Computed values

r2SCAN+rVV10 predicts that ClF6O2Ru (P2/c) has a mean spins with what they induce (Ru) of 3 μB. DFT (r2SCAN) predicts that Cu2F2Na2O7P2 (C2/c) has an energy above hull of 0.0 meV/atom, a cohesive energy of 4.69 eV/atom and a density of 3.68 g/cm³. r2SCAN+U predicts that farringtonite-type Co2MgO8P2 has a magnetic moment of 0.0 μB per atom. r2SCAN+rVV10 gives K3BiSe3 (P213) a field gradient Vzz (Bi) of -28.3 ×10²¹ V/m², a field gradient's asymmetry (Bi) of 0.00, a quadrupole coupling size (Bi) of 289 MHz, a highest NQR line (Bi) of 48.1 MHz, a field gradient Vzz (Se) of 31.6 ×10²¹ V/m² and a field gradient's asymmetry (Se) of 0.16.